a-InGaO (In:Ga = 1:2), O atom (bonded to 3 In and 1 Ga at 1.86 to 2.34 Å), defect-free, quenched sample 7 by r²SCAN with semicore states (remark: such values missed their lab check; a learned potential made the glass) -> ¹⁷O quadrupole coupling C_Q (eQV_zz/h) -2.43 MHz
third transition state in the aqueous cleavage of the Si-Ge bond of Si(OH)2-Ge on an edge of a ten-atom cage cut from silicon and capped with H, as on a (100) face, with Si elsewhere (a cluster model of SiGe) by HF2⁻, 3 further explicit waters, etchant at 1 mol/L, associative path; at this point: H transfer by B3LYP-D4/C-PCM -> Si–Ge_LG distance (LG: leaving group) 4.193 angstrom, magnitude of the unstable-mode frequency 1475 cm-1
cubic ZrN (zirconium(III) nitride) (space group Fm3̄m), in uniaxial strain normal to (111), lateral lattice held by r2SCAN meta-GGA (remark: past the first instability in r2SCAN) -> smallest Christoffel matrix eigenvalue ρv² over all directions at 18% tensile strain 21.2 GPa, smallest Christoffel matrix eigenvalue ρv² over all directions at 21% tensile strain -2.9 GPa, smallest Christoffel matrix eigenvalue ρv² over all directions at 24% tensile strain -26.2 GPa, smallest Christoffel matrix eigenvalue ρv² over all directions at 39% tensile strain -116.2 GPa
Ir impurity at the Σ9 (114)[11̄0] symmetric tilt grain boundary in body-centered cubic Mo, substituting for Mo 1.5 Å from the boundary plane, one solute atom per 0.84 nm² by r2SCAN meta-GGA (remark: this method missed its lab check) -> impurity segregation energy with respect to the substitutional position in bulk Mo (negative = attractive) -1.03 eV
monoclinic (P21/c) ZrO2 with Y on 3.12% of the cation sites and V on 3.12% of the cation sites, stress-free, one quasi-random Zr30YVO64 cell by r2SCAN meta-GGA (remark: not checked against measurements) -> ΔE relative to the polar Pca2_1 phase -41.0 meV per formula unit
a-InZnO (In:Zn = 1:5), O atom (bonded to 1 In and 3 Zn at 1.95 to 2.18 Å), defect-free, quenched sample 4 by r²SCAN with semicore states (remark: such values missed their lab check; a learned potential made the glass) -> ¹⁷O quadrupole coupling C_Q (eQV_zz/h) 0.46 MHz
OH adsorbed on GaN(0001) with 3/4 ML Cl (three Cl per four top Ga atoms), coverage 0.95 per nm², reacted: its O on 2 Ga, Cl came loose from the slab, and in the surface 3 Ga-Cl bonds opened by HSE06-D3//r²SCAN+rVV10 (remark: not checked against measurements; the slab has an unscreened polarization field; other products may be lower) -> reactive adsorption energy E_ads vs. gas-phase adsorbate (more negative = stronger binding) -1.51 eV
gaseous SeH(NMe2), name: (dimethylamido)hydridoselenium by binary-encounter-Bethe (BEB) theory on G0W0 levels//ωB97X-D3(BJ) (remark: not checked against measurements) -> total electron-impact ionization cross section at 10 eV 0.325 Å², total electron-impact ionization cross section at 12 eV 1.08 Å², total electron-impact ionization cross section at 15 eV 2.55 Å², total electron-impact ionization cross section at 20 eV 5.51 Å², total electron-impact ionization cross section at 30 eV 9.67 Å², total electron-impact ionization cross section at 50 eV 12.8 Å²
HI* dissociation into H* and I* on Cl-precovered, Si-terminated tetragonal WSi₂(112) (4.8 Cl/nm²), 1.24 nm² cell by rev-vdW-DF2 (remark: this method missed its lab check on clean surfaces' barriers; any barrier to entering the layer is left out) -> transition-state energy referenced to the vapour-phase reactant 0.16 eV
cubic Pt (platinum) (space group Fm3̄m), Nb substituting for Pt at the (111) coherent twin boundary by PBEsol on r²SCAN geometries (remark: not checked against measurements; the reference site may not be converged) -> E_seg at the site nearest the fault plane, negative for binding -0.052 eV
homogeneous gas-phase protolytic reaction between WO(NH₂)₂Cl₂ and NH₃ producing WO(NH₂)₃Cl and HCl by ωB97X-D3(BJ) -> r(W–N) for the bond formed in the first product 1.94 angstrom, Mayer bond order of the first product's new tungsten–nitrogen bond 1.21, Hirshfeld charge of W in the first product 0.76 e, interatomic distance R(H-Cl) of the newly created bond in the second product 1.28 angstrom, second-product Mayer bond order for the newly created H–Cl bond 0.99
a-InGaZnO (In:Ga:Zn = 1:1:2), O atom (bonded to 3 Zn; to 1 In and 3 Zn without the defect; 3.37 Å from the defect) at an O vacancy (charge 0; the missing O was bonded to 1 Ga and 3 Zn; nearest metals Ga at 1.4 Å, Zn at 1.7 Å, Zn at 1.7 Å, Zn at 2.3 Å and Zn at 3.3 Å) by r2SCAN meta-GGA (remark: such values missed their lab check; a learned potential made the glass; the sign means little, as η is near 1) -> ¹⁷O quadrupole coupling C_Q (eQV_zz/h) 1.90 MHz, quadrupolar asymmetry 0.97
fluorinated α-Al2O3(0001), with 15.3 F per nm², ligand transfer F* + TiCl4 → Cl* + TiFCl3, which hands Cl to a top Al atom (originally bonded to 3 O and 3 F; already with 1 Cl in place of as many F), 1.37 nm² cell by rev-vdW-DF2//r²SCAN+rVV10 (remark: not checked against measurements; a surface atom is also pulled from its site; the product has a lower form) -> energy of the separated products relative to the separated reactants 1.91 eV, product desorption energy 0.49 eV
pristine AlN (101̄0) facet, C atom (in C4H10AlO; bonded to 3 H and Al) of reacted AlMe2(OiPr) (split into C4H10AlO (on Al and N) and CH3 (on Al)), coverage 0.59 per nm² by r²SCAN on r²SCAN+rVV10 geometries (remark: other products may be lower) -> Q_Bader of C (ground state) -0.68 e, C Bader charge (core-hole state, incl. hole charge) -1.36 e, adsorbate Bader electron gain in the core-hole state (overstates charge transfer) 0.16
4H-SiC (space group P63mc), Ca on C's site, 4H polytype, hexagonal (h) C site, charge +2, Ca relaxed off the site by HSE06 hybrid DFT (remark: rough, as its electronic state depends on the k-points) -> d(Ca–Si) for the 3rd closest Si neighboring Ca or its starting site 2.66 angstrom, stretching constant k(Ca–Si) for the 3rd nearest Si among atoms neighboring Ca or its starting site 7.1 eV/Å², Ca–Si distance (4th nearest Si among the neighbors of Ca and of its original site) 2.76 angstrom, k_stretch(Ca–Si) for the 4th closest Si to Ca among those adjacent to it or to its initial site 5.8 eV/Å²
In₂O₃ in the amorphous state, In atom (bonded to 5 O; 2.77 Å from the defect) at an O vacancy holding two H (charge +2; as one H on metal and a hydroxyl; the missing O was bonded to 4 In; nearest metals In at 2.1 Å, In at 2.1 Å, In at 2.4 Å, In at 2.6 Å and In at 3.5 Å) by r2SCAN meta-GGA (remark: not checked against measurements; a learned potential made the glass; without the cell's charged background, about 0.2 eV higher per unit of positive charge; with the core hole its sign may differ) -> ΔEB(In 1s, initial state) with respect to the pristine-film In average 0.81 eV, change in the atom's initial-state In 1s binding energy on introducing the defect 0.46 eV
amorphous In-Ga-Zn oxide (In:Ga:Zn = 3:2:1), In atom (bonded to 5 O; to 6 O without the defect; 2.26 Å from the defect) at an O vacancy (charge 0; the missing O was bonded to 4 In; nearest metals In at 1.7 Å, In at 2.1 Å, In at 2.1 Å, In at 2.3 Å and Ga at 3.3 Å) by r2SCAN meta-GGA (remark: such values missed their lab check, which had only other elements; a learned potential made the glass) -> ¹¹⁵In quadrupolar coupling constant C_Q -192 MHz, quadrupolar asymmetry 0.80
ZB Zn₀.₆₇Mg₀.₃₃O containing lanthanum dopants on 8.33% of cation sites and compensating cation vacancies at a site fraction of 4.17%, stress-free, one quasi-random Zn26Mg16La4O48 cell by r²SCAN+rVV10 -> effective coordination of Mg atoms 4.0, average bond length of Mg 1.961 angstrom, effective coordination of Zn atoms 4.0, average bond length of Zn 1.974 angstrom, effective coordination of La atoms 4.6, average bond length of La 2.366 angstrom
a shorted capacitor of wurtzite Al0.67Sc0.33N (0001) on Mo(110) and under Al(111), 8 cation planes thick, ordered alloy with zigzag chains of the rarer cation, bcc Mo and fcc Al strained to fit the film, abrupt single-domain model by TASK on r²SCAN+rVV10 geometries (remark: not checked against measurements; an electrode reconstructed; such voltages were far off in lab checks, mostly with the wrong sign) -> built-in bias Vbi (TE minus BE electron barrier, D = 0) -0.17 V
α-SnO (space group P4/nmm), K on Sn's site next to interstitial H, charge 0, C1 but nearly Cs symmetry, local vibrational mode: the highest of 3, mainly a stretch of O-H by r2SCAN meta-GGA (remark: the structure may be metastable in r2SCAN) -> proportion of the vibrational mode's kinetic energy localised on the hydrogen of the defect 0.94, fractional contribution to the kinetic energy of the mode from one oxygen atom located 0.98 Å from the defect hydrogen 0.06, angle of the mode eigenvector to the crystallographic c axis at the defect's hydrogen atom 41 deg
wurtzite AlN with 16.7% Ca and 16.7% Ti on the cation sublattice, (0001) film at -1% biaxial strain, one quasi-random Al32Ca8Ti8N48 cell, lowest unconstrained path found for polarization reversal in 48 formula units by r2SCAN meta-GGA (remark: not checked against measurements) -> ferroelectric switching barrier 54.4 meV per formula unit
a-InGaO (In:Ga = 3:1), O atom (bonded to 4 In; 2.93 Å from the defect) at interstitial H (charge -1; as H on metal; nearest metals In at 1.8 Å, In at 1.9 Å, In at 3.0 Å, In at 3.1 Å and In at 3.1 Å) by r2SCAN meta-GGA (remark: such values missed their lab check; a learned potential made the glass; usually not the lowest form at this charge) -> ¹⁷O quadrupole coupling C_Q (eQV_zz/h) -1.91 MHz, quadrupolar asymmetry 0.66
reaction CH₃CH₂OH* → CH₂CH₂OH* + H* on Rh(111) precovered with 1.3 hfac per nm², 1.57 nm² cell, hfac: hexafluoroacetylacetonate by harmonic transition-state theory on RPBE//rev-vdW-DF2 -> log10(k1/s⁻¹), forward step, T = 200 °C 4.2, log10(k1/s⁻¹), forward step, T = 300 °C 5.6, log10(k1/s⁻¹), forward step, T = 400 °C 6.6, log10 of the backward rate constant in site⁻¹ s⁻¹ at 300 °C and unit coverages 7.8
zincblende gallium monoarsenide, S-Ga pair (S_{As}–Ga_{As}), charge +1, spin 1, about Cs symmetry, nucleus: As with 4 Ga at 2.45 to 2.47 Å, 4.02 Å from the atom with the most spin, mean of 2 alike by PBEsol on HSE06 geometries (remark: the ground state is unsure) -> CQ(⁷⁵As) 14.3 MHz, Voronoi spin population of the atom 0.063 electrons
clean Ir(111), C atom (in C2CoNO3; bonded to O and Co) of reacted Co(CO)3(NO) (split into C2CoNO3 (on Ir) and CO (on Ir)), coverage 0.98 per nm² by RPBE ΔSCF on r²SCAN+rVV10 geometries (remark: its lab check passed, but had no case like this; other products may be lower) -> EB(C 1s) (EF = 0, calibrated to one experimental line) 285.39 eV
second saddle point along the reaction path for Ga–As bond rupture by HF in water-solvated Ga(OH)₂(H₂O)-AsH₂ (cluster model for GaAs), 2 further explicit waters, etchant at 1 mol/L, a path on which the metal first binds the new group; at this point: 3 H transfers by B3LYP-D4/C-PCM -> Ga–As_LG distance (LG: leaving group) 2.436 angstrom, magnitude of the unstable-mode frequency 1091 cm-1
initially bare cubic TaN(100), then modified (N replaced by O: 2.6 per nm²), recoil ejection of O from the surface, kick along the outward normal to the O atom, which has 1 O-Ta bond to the surface and is outermost, 0.77 nm² cell at 0 K by r2SCAN meta-GGA (remark: not checked against measurements) -> unrelaxed removal energy of neutral O (all atoms fixed) 8.68 eV
Si(111) with each topmost Si atom capped by a single OH group, band of the O-H stretch of weakly hydrogen-bonded OH bonded to Si (one mode per cell) at the reacting site after the step O-H* + MoO2Cl2 → O-MoO2Cl* + HCl, 1.2 nm² cell by rev-vdW-DF2 (remark: an idealized termination; the product may have lower forms) -> mean internuclear distance r of the bonds taking part in the stretch 0.976 angstrom
Ga on As's site near the interface of Al2O3 on cation-terminated In0.5Ga0.5As(001), 8.0 Å into the In0.5Ga0.5As from interface 1, the upper cation-terminated (001) face of In0.5Ga0.5As against Al2O3, at a site bonded to 2 Ga + 2 In, Fermi level at the VBM of In0.5Ga0.5As, against α-Ga and grey As by HISS (remark: one site in one model; a hybrid's energy for a metal is a doubtful reference; not checked against measurements) -> E^f (q = +2) 2.81 eV, E^f (q = +1) 2.50 eV, E^f (q = 0) 2.50 eV, E^f (q = -1) 3.04 eV, E^f (q = -2) 3.98 eV
aqueous Zn(OH)(H₂O)₂-SH + OH⁻ reaction (Zn–S cleavage, ZnS cluster model), 3 further explicit waters, etchant at 1 mol/L, hydrolysis by ωB97M-V/SMD//B3LYP-D4 (remark: this method missed its lab check; the metal has fewer neighbors than in many solids, so may react far more easily than its film; the metal may hold too few waters; ωB97M-V's barriers on metals are below measured ones) -> ΔG‡ component at 25 °C from the electronic energy in vacuum 120.0 kJ mol⁻¹, implicit solvation term in ΔG‡ (25 °C) -59.4 kJ mol⁻¹, ΔZPE‡ at 25 °C -3.2 kJ mol⁻¹, thermal contribution to the activation enthalpy (excluding zero-point energy) at 25 °C -1.3 kJ mol⁻¹, entropy correction (-TΔS) to the Gibbs activation energy at 25 °C 2.9 kJ mol⁻¹
SiO₂ on InGaZnO₄ (both amorphous), O atom (bonded to 2 Si at 1.79 to 1.91 Å and 1 In at 2.19 Å; 2.4 Å from the defect's centre; 0.4 Å into the amorphous SiO2 from the interface) at interstitial O (charge -2; 1.6 Å into the amorphous SiO2 from the interface) in a stack by r²SCAN ΔSCF on HSE06 geometries (remark: atoms' shifts narrowly missed their lab check; one small model of the interface; includes a wider rearrangement of the stack; atoms move off their sites; includes this model's interface dipole) -> O 1s core-level shift with respect to the mean binding energy in the interior of a-InGaZnO₄ without the defect -0.87 eV
InGaZnO₄ quenched into the amorphous state at 3 K ps⁻¹, O atom (neighbours Ga at 1.83 Å (which has 4 O), In at 2.05 Å (5 O), In at 2.23 Å (6 O)), defect-free, quenched sample 5, 1 eV broadening, energy scale calibrated to ZnO's measured peak by LAK with a full core hole on r²SCAN geometries (remark: such values missed their lab check; a learned potential made the glass) -> X-ray absorption onset E_onset at the O K edge (0.25 Mb criterion) 531.57 eV, O K-edge XAS intensity-weighted average energy (IWAE, 528–548 eV) 538.41 eV, energy of the 1st of 3 peaks in the oxygen K-edge X-ray absorption spectrum 533.8 eV, energy position of oxygen K-edge XANES peak 2 of 3 536.4 eV, oxygen K-edge NEXAFS peak position (3rd peak out of 3) 541.0 eV